one Sc atom on free-standing graphene with a divacancy whose 4 rim atoms are alternately substituted by N and O, saddle-point geometry for through-sheet diffusion / r2SCAN+rVV10 (remark: the spin state depends on the k-mesh) / local magnetic moment on the Sc atom from Hirshfeld partitioning 0.65 μB / net spin moment 1 μB